{"compound": "Mn4O5Zn(132) surface", "space_group": "I-4, no. 82", "method": "r2SCAN+U", "surface energy [J/m2]": 1.11}
{"compound": "MgMo3N6V(11-24) surface", "space_group": "P6322, no. 182", "method": "PBEsol", "surface energy [J/m2]": 2.30}
{"compound": "Al4Cr4NbV3(100) surface", "space_group": "P4mm, no. 99", "method": "r²SCAN", "surface energy [J/m2]": 1.99}
{"compound": "As2Mg9Sb4(11-1) surface", "space_group": "C2/m, no. 12", "method": "r2SCAN+rVV10", "surface energy [J/m2]": 0.66}
{"compound": "BiCdLi(112) surface", "space_group": "Pnma, no. 62", "method": "r2SCAN+D4", "surface energy [J/m2]": 0.42}
{"compound": "H5Mn4V(310) surface", "space_group": "I4/m, no. 87", "method": "r²SCAN", "surface energy [J/m2]": 1.19}
{"compound": "AlCo3NiSi3(01-1) surface", "space_group": "P1, no. 1", "system": "no spin", "method": "r²SCAN", "surface energy [J/m2]": 2.25}
{"compound": "Mg2BiI", "space_group": "I-42d", "system": "(101) surface", "method": "r2SCAN+rVV10", "remark": "may be polar", "surface energy [J/m2]": 0.43}
{"compound": "FeLaO3(010) surface", "space_group": "Cmcm, no. 63", "method": "r²SCAN", "surface energy [J/m2]": 0.88}
{"compound": "Fe4NiPt2(103) surface", "space_group": "I4/mmm, no. 139", "method": "r²SCAN", "surface energy [J/m2]": 2.14}
{"compound": "Cr3MnV(010) surface", "space_group": "Cmmm, no. 65", "method": "r²SCAN", "surface energy [J/m2]": 2.55}
{"compound": "CFeMn(10-12) surface", "space_group": "P63mc, no. 186", "system": "no spin", "method": "PBEsol", "surface energy [J/m2]": 3.56}